Calculated properties

In2Ga3P4Sb (space group R3m, No. 160) | HSE | atomic volume 24.2 Å³/atom
ScGa2AlN4 (space group Cmmm), +3% biaxial strain in the (010) plane | PET-MAD-S 1.6 (machine-learned potential) | lowest optical phonon frequency at Γ (imaginary shown as negative) 102.5 1/cm
PdPtSi2 (space group Pmc21, No. 26) | r²SCAN | density ρ 9.948 g/cm³ | mean NN distance 2.425 Å | length of lattice vector a 3.551 Å | cell parameter along the b axis 6.018 Å | unit cell dimension c 5.588 Å | average distance from the Pd site to its 10 nearest neighbors 2.670 Å
LiAu2ZnAl (space group P3m1, No. 156) | PBEsol+D3(BJ) | ΔEf -0.38 eV per atom
CdI2-type vanadium(II) iodide (space group P-3m1, No. 164) | BEEF-vdW | largest local spin magnetic moment μ_spin 2.704 μB
CdZn3Se3Te (space group Pmm2, No. 25) | Stillinger-Weber (force field) | atomic volume 25.4 Å³/atom
Hf3Ti3MoW2Cu3 (space group Imm2, No. 44) | HSE | atomic volume 16.3 Å³/atom
KAu2PSe4 (space group I222) | HSE | length of lattice vector a 6.445 Å | cell parameter along the b axis 8.524 Å | unit cell dimension c 8.643 Å | density ρ 5.455 g/cm³ | mean NN distance 2.446 Å | d_min(P–first shell) 2.234 Å
CaAu3Al2 (space group P6/mmm, No. 191) | MS-PBEl | atomic volume 19.4 Å³/atom
Ti2MoPd (space group P4/mmm, No. 123) | GGA-PBEsol | ΔEf -0.44 eV per atom
Hg3ZnSe4 (space group R3m, No. 160), biaxially strained by -1% in the (11-20) plane | HSE | calculated minimum direct band gap 0.205 eV | E_strained − E_unstrained 1.583 meV per atom | mean biaxial stress (tension positive) -0.897 GPa
MoNiSn (space group P63/mmc, No. 194) | r²SCAN | density ρ 9.848 g/cm³ | mean NN distance 2.610 Å | length of lattice vector a 4.414 Å | unit cell dimension c 5.464 Å | average distance from the Mo site to its 14 nearest neighbors 2.869 Å
La3TaO7 (space group Cmcm, No. 63), lattice fixed to that of Y3TaO7 | GGA-PBEsol | lowest optical phonon frequency at Γ (imaginary shown as negative) 58.38 1/cm | mean high-frequency relative permittivity 5.032 | mean long-wavelength refractive index 2.243
Ta2CrRu (space group P4/mmm) | r²SCAN | length of lattice vector a 3.109 Å | unit cell dimension c 6.257 Å | density ρ 14.14 g/cm³ | mean NN distance 2.680 Å
Y3AgAu2Cu3In3 (space group Imm2) | PET-MAD-S 1.6 (machine-learned potential) | atomic volume 19.7 Å³/atom
NaAl2S3I (space group Cm, No. 8), biaxially strained by -2.25% in the (001) plane | r2SCAN+rVV10 | atomic volume 25.2 Å³/atom
Ta2Nb3V (space group R-3m) | GGA-PBEsol | atomic volume 17.2 Å³/atom
magnesium monoxide (space group Fm-3m, No. 225), ε_[111] = +2.25%, uniaxial | PBEsol on HSE06 bands + SOC | spherically averaged electron mobility μn (300 K) 291.3 cm2/V·s | electron mobility parallel to the applied stress at 300 K 297.1 cm2/V·s | electron mobility μe at 300 K averaged over directions normal to the stress axis 288.4 cm2/V·s; vs measured: unstrained MgO (Fm-3m): electron mobility 10 cm²/(V s)
In2GaAl2Sb5 (space group Imm2, No. 44) | PET-OMat-S (machine-learned potential) | bulk modulus K 42 GPa
Sr3Ca3CoCu2Al3 (space group Cm, No. 8) | SevenNet-0 (machine-learned potential) | bulk modulus K 21 GPa
Sr2Ca2Cd2As2SbP (space group Cm) | LAK (remark: doubtful) | effective mass of electrons 0.35 m_0
La4Ni3PtSi4 (space group C2, No. 5) | MACE-MPA-0 (machine-learned potential) | bulk modulus K 81 GPa
CoPtCu (space group P4/nmm, No. 129) | r²SCAN (remark: without LO-TO splitting) | highest optical phonon frequency at Γ 258 1/cm
PdFeOTe (space group P4/nmm, No. 129), at 1.5 gigapascals | PBEsol+SOC | density of electronic states g(E) within roughly 0.2 eV on either side of the Fermi level 0.796 states/eV per atom | largest local spin magnetic moment μ_spin 2.782 μB | largest orbital moment magnitude on any atom 0.032 μB